DFT results

AlAs, substitutional Si on the Al site paired with the As vacancy, in its lowest form at each charge; r²SCAN (remark: the pair may not be bound; not checked against measurements); relaxation volume of the defect with charge +2, electron chemical potential at the VBM -0.5 Å³; V_rel (q = +2, EF = CBM) -6.8 Å³; sensitivity of the defect formation energy to biaxial tensile strain in the (001) plane, charge state +2, electron chemical potential at the VBM 3 meV/%; lowest slope of formation energy vs. tensile strain among defect orientations, uniaxial stress along [110], charge +2, Fermi level at the valence band maximum 0 meV/%; max. dE_f/dε over orientations (uniaxial stress ∥ [110], tensile ε > 0, q = +2, EF = E_VBM) 2 meV/%
Ti-substituted 4H-SiC (P63mc, 6.25% of Si atoms replaced, dopant density 3.0×10²¹ cm⁻³), periodic array of neutral dopants, site beside 4 C (quasi-cubic), at the undoped r2SCAN lattice, site symmetry 3m, no spin-orbit coupling; HSE06 on r2SCAN geometries (remark: not checked against measurements; another form is close in energy, and other methods may prefer it; other states lie between the host-like edges); calculated gap between occupied and unoccupied bands of the doped supercell at the sampled k-points 3.176 eV
GaN, substitutional B on the Ga site paired with an interstitial Li atom, charge +1, Cs symmetry, local vibrational mode: the 8th highest of 9, in a phonon gap; r²SCAN; normalized kinetic energy distribution (KED) weight in the mode for a neighboring N atom 1.79 Å away from the defect's B 0.25; KE(defect B)/KE(mode) 0.23; KE(defect Li)/KE(mode) 0.15; normalized kinetic energy distribution (KED) weight in the mode for a neighboring N atom 1.58 Å away from the defect's B 0.04; kinetic energy fraction of the mode localized on the larger contributor of the 2 Ga neighbors at 2.41 Å from the defect Li 0.04; fraction of the mode's kinetic energy on a Ga atom 2.41 Å from the defect's Li atom (smaller fraction of 2 such atoms) 0.04
α-cristobalite SiO2(101) slab bearing 4.9 single silanols (≡Si-OH) per square nanometer of surface, band of the O-H stretch of OH bonded to Hf (the higher in wavenumber of 2 such; one mode per cell) at the reacting site before the step O-HfCl(OH)2* + H2O → O-Hf(OH)3* + HCl (earlier: HfCl4 binds at O-H and loses Cl as HCl, then H2O replaces the grafted group's Cl with OH, releasing HCl (twice)), 1.6 nm² cell; rev-vdW-DF2 (remark: such values missed their lab check in r2SCAN+rVV10); harm. freq. 3729 cm-1